We ran hybrid DFT (HSE06) on an O vacancy with 2 N in place of 2 O beside it near the interface of amorphous Al2O3 on amorphous SiO2 (z = 0.6 Å into amorphous Al2O3, with z = 0 at interface 1) (remark: one site in one model; includes a wider rearrangement of the stack; this method missed its lab check) and found that its E(0/-1) − E_V, with E_V of amorphous Al2O3 is 4.28 eV.